We ran r2SCAN+rVV10 on EtSH adsorbed on α-cristobalite SiO2(101) with 4.9 OCH3 per nm² (coverage 0.61 per nm², reacted: split into C3H8S (with CH3 from the surface, unbound) and H (on O), 1 S-H bond opened) (remark: not checked against measurements; other products may be lower) and found that its reactive adsorption energy from the gas (negative if exothermic) is -1.12 eV.